Calculated properties

monoclinic zirconia, N–Y defect pair (NO–YZr), charge +3, spin 1/2, on the O site with 3 Zr at a mean 2.09 Å, about C1 symmetry, nucleus: Zr with 6 O at 2.07 to 2.20 Å and 1 N at 2.42 Å, 2.42 Å from the atom with the most spin; PBEsol on HSE06 geometries (remark: the isotropic part lacks core polarization); axial ⁹¹Zr hyperfine coupling b (A∥ = a + 2b) 0.51 MHz